OH-terminated amorphous SiO<sub>2</sub> (4.1 OH nm⁻²), reaction Mo(CO)6 → Mo(CO)5* + CO at a full inhibitor layer of 1,3-dimethylimidazol-2-ylidene (bound by IMe + H* → C5H9N2*; 0.7 per nm²), 1.45 nm² supercell; rev-vdW-DF2//r2SCAN+rVV10 (remark: not checked against measurements; an unconfirmed saddle; one patch of a glass that a learned potential made; the slab has a lower form); E<sub>TS</sub> relative to the separated reactants 0.58 eV; activation barrier from the adsorbed state 1.10 eV; E<sub>TS</sub>(inhibited) − E<sub>TS</sub>(uninhibited), each at its best site 0.06 eV